We ran r²SCAN+SOC on InTe2 [P-3m1] ((10-10) in-plane biaxial strain of -0.5%) and found that its computed energy gap is 0.00 eV.